DFT results

## aluminum nitride (AlN), N vacancy paired with a Li atom occupying an Al lattice site (VN–LiAl), charge 0, spin 1/2, about Cs symmetry, nucleus: N with 4 Al at 1.85 to 1.91 Å, 1.85 Å from the atom with the most spin, mean of 2 alike, the higher in isotropic coupling's size of 2 such
r2SCAN on HSE06 geometries results
remark: in a test radical the isotropic part was over 25% off the all-electron value
isotropic ¹⁴N hyperfine coupling a: 7.20 MHz
axial ¹⁴N hyperfine coupling b (A∥ = a + 2b): 1.70 MHz

## gas-phase abstraction MoH2(EtCp)2 + CH3 → MoH2(cyclo[C(CH2CH2)CHCHCHCH])(EtCp) + CH4
PW6B95-D3(BJ)//ωB97X-D3(BJ) results
remark: the same calculation in ωB97M-V missed its lab check on activation energies
activation enthalpy at 298 K (from separated reactants, doublet path): 46.4 kJ/mol

## amorphous SiO2 with 4.1 F per nm², etch step (*O)3SiF + HCl(g) → (*O)2SiClF + *OH (HCl breaking the Si-O back bond), at the Si that starts bonded to F at 1.56, O at 1.61, O at 1.62 and O at 1.64 Å, whose 1.64 Å bond breaks, 1.45 nm² cell
HSE06-D3(BJ)//r2SCAN+rVV10 with a ωB97M-V cluster correction results
remark: r2SCAN+rVV10 missed its lab check on barriers; one patch of a glass that a learned potential made; one site of one small amorphous model; the surface is metastable, as it has a lower form
activation barrier (from the adsorbed state): 1.61 eV
transition-state energy (relative to the separated reactants): 1.31 eV
reverse barrier: 1.98 eV
overall barrier (largest rise from any state to a later one): 1.61 eV

## anatase TiO2 (space group I41/amd), vanadium (V, which isn't a vacancy) on Ti's site, charge 0, spin 1/2, about Cs symmetry, nucleus: Ti with 6 O at 1.90 to 1.99 Å, 3.77 Å from the atom with the most spin, mean of 2 alike
DD-PBE0 on HSE06 geometries results
net spin on the atom (in its Voronoi cell): 0.006 electrons

## unsupported 2-cation-layer Hf$_{0.5}$Zr$_{0.5}$O$_2$ (001) slab cleaved from the monoclinic P21/c phase, Hf and Zr in alternate planes, with 2 × (O replaced by 2 F) on each face per 27 Å² cell
r2SCAN+rVV10 results
remark: not checked against measurements
magnitude of the difference between its faces' vacuum levels: 0.06 eV

## Y-substituted Pbca HfO$_2$ (antipolar orthorhombic), Y/(all cations) = 12.5%, compensating O vacancy site fraction = 3.12%, clamped to the polar phase's (111) plane at 0% biaxial strain, in its own lowest orientation, one quasi-random Hf28Y4O62 cell
r²SCAN results
remark: not checked against measurements
shortest edge of the pseudocubic cell: 5.057 Å
middle edge of the pseudocubic cell: 5.129 Å
longest edge of the pseudocubic cell: 5.236 Å

## amorphous In-Zn oxide (In:Zn = 2:1), O atom (neighbours Zn at 1.94 Å (which has 4 O), Zn at 2.05 Å (4 O), In at 2.16 Å (6 O), In at 2.33 Å (6 O)), defect-free, quenched sample 1, 1 eV broadening, energy scale calibrated to ZnO's measured peak
LAK with a full core hole on r2SCAN geometries results
remark: such values missed their lab check; a learned potential made the glass
onset of the O K-edge absorption (where the cross-section reaches 0.25 Mb): 531.74 eV
centroid of the O K-edge absorption (over 528 to 548 eV): 538.08 eV
peak energy of the O K-edge absorption (the only peak): 533.9 eV

## rhombohedral LaAlO$_3$ (space group R$\bar{3}$c, #167), N atom occupying an O lattice site (NO), charge +3, C1 symmetry
PBEsol at r2SCAN's lattice results
mean distance from N to 2 O neighbours (for the defect's N): 1.474 Å

## GeH4 adsorbed on Si(100)-(2×1), with one NH2 and one H on each dimer, and every NH2 on the same side of the row, coverage 0.85 per nm², intact
rev-vdW-DF2//r2SCAN+rVV10 results
remark: not checked against measurements
adsorption energy (negative if bound): -0.18 eV

## amorphous 1:3:2 indium-gallium-zinc oxide, Ga atom (with a share of the trapped electrons; neighbours O at 1.95, 1.95 and 1.98 Å; nearest metal Zn at 2.56 Å; 1.46 Å from the defect) at an O vacancy with one H 2.6 Å away (charge -1; as H on metal; the missing O was bonded to 1 Ga and 3 Zn; the metals nearest to the vacant site are Ga at 1.5 Å, Zn at 1.7 Å, Zn at 1.8 Å, Zn at 3.0 Å and Ga at 3.3 Å)
HSE06 ΔSCF on r2SCAN geometries results
remark: not checked against measurements; a learned potential made the glass; metals trap two of the electrons, and in HSE06 such forms are almost never as stable as charge +1; without the cell's charged background, about 0.2 eV higher per unit of positive charge
core-level Ga 2p binding-energy shift (relative to its element's mean in the defect-free film): -0.31 eV

## (110) face of GaSb with no preadsorbed species, etch step *SbH2 + *SbH → *Sb + SbH3(g) (SbH3 forming from SbH2 and a neighbouring SbH; once the site has reacted with 3 HCl), 1.58 nm² cell
HSE06-D3(BJ)//r2SCAN+rVV10 results
remark: not checked against measurements; other bonds change too; the initial surface may have a lower form; the path doesn't form the gaseous product
reverse barrier (from the adsorbed products): 0.41 eV

## Ru (space group P6$_3$/mmc, #194), interstitial oxygen atom paired with a substitutional sulfur atom on the ruthenium site, 96-site supercell, 2.11 Å apart, sharing no host neighbours, O beside 3 Ru
r²SCAN results
displacement of S off the lattice site: 0.74 Å

## unfunctionalized RuAl(110), ordered monolayer of the carboxylic acid C12H24O3 (R-COOH → RCOO* + ½ H2, R = 11-hydroxyundecyl), 3.99 molecules per nm², 1 per cell
BEEF-vdW on rev-vdW-DF2 geometries results
remark: this kind of calculation missed its lab check; r2SCAN+rVV10's magnetism here may be an artefact; such changes were mostly too negative
change in work function on coating: -0.93 eV

## rutile GeO2 (space group P42/mnm), vanadium (V, which isn't a vacancy) on Ge's site, charge 0, spin 1/2, about D2h symmetry, nucleus: Ge with 6 O at 1.87 to 1.92 Å, 2.89 Å from the atom with the most spin, mean of 2 alike
DD-PBE0 on HSE06 geometries results
remark: the isotropic part lacks core polarization
isotropic ⁷³Ge hyperfine coupling a: -26.0 MHz
axial ⁷³Ge hyperfine coupling b (A∥ = a + 2b): -0.51 MHz

## PtAl$_2$ intermetallic (space group Fm$\bar{3}$m, #225), Cu atom occupying a Pt lattice site (CuPt)
r²SCAN results
remark: not checked against measurements
solution energy (against bulk Cu and bulk Pt): 2.27 eV

## dissociation step *CCHCHCC → *CHCC + *CHC on the (111) facet of Cu
RPBE//rev-vdW-DF2 results
activation barrier from the adsorbed reactant: 2.21 eV